Simulation summary

Within r²SCAN, YLa₂Sc in No. 123 (remark: without LO-TO splitting) is found to have an ω_max(Γ) of 157 cm-1. Within HSE06, ScInN2 in P2/m is found to have a calculated energy gap of 2.7 eV.